{"formula": "V4CrMn3", "sg": "P4/mmm, #123", "xc": "AM05", "density of states within about 0.2 eV of the Fermi level [states/eV per atom]": 0.653}
{"formula": "LaZrPd6", "sg": "P4/mmm", "case": "+0.75% uniaxial strain along [100]", "xc": "DFT-PBEsol", "density of states within about 0.2 eV of the Fermi level [states/eV per atom]": 0.180, "energy relative to the unstrained cell [meV/atom]": 0.504, "uniaxial stress, positive in tension [GPa]": 1.278}